{"compound": "IrAl3", "space_group": "P63/mmc", "system": "Sb substituting for Ir, 12.5% Sb", "method": "r2SCAN", "density of states within about 0.4 eV of the Fermi level [states/eV per atom]": 0.215}
{"compound": "Zn2Au2Ba3P4", "space_group": "P-3m1", "method": "PBEsol", "density of states within about 0.4 eV of the Fermi level [states/eV per atom]": 0.204}
{"compound": "BiSnIn", "space_group": "F-43m", "method": "PBEsol", "remark": "doubtful", "density of states within about 0.4 eV of the Fermi level [states/eV per atom]": 0.291}
{"compound": "HfNiAuAl", "space_group": "P-3m1", "system": "Sc substituting for Hf, 1 in 8", "method": "PBEsol", "density of states within about 0.4 eV of the Fermi level [states/eV per atom]": 0.441}
{"compound": "In3Au5", "space_group": "Cmcm", "system": "neutral vacancy on the In sublattice (V_In) (9-fold site), 32-site supercell", "method": "r2SCAN-L", "density of states within about 0.4 eV of the Fermi level [states/eV per atom]": 0.339}
{"compound": "alpha-MoB2", "space_group": "P6/mmm", "system": "Na substitutional on Mo (Na_Mo), sublattice concentration 1/18", "method": "rMS-RPBEl", "density of states within about 0.4 eV of the Fermi level [states/eV per atom]": 0.458}
{"compound": "MoTa7", "space_group": "P4/mmm", "system": "Re substitutional on Mo (Re_Mo), sublattice concentration 1/4", "method": "HSE06", "density of states within about 0.4 eV of the Fermi level [states/eV per atom]": 0.959}
{"compound": "GaInSc4N2", "space_group": "P-6m2", "system": "S substitutional on N (S_N), sublattice concentration 1/8", "method": "r2SCAN", "density of states within about 0.4 eV of the Fermi level [states/eV per atom]": 0.449}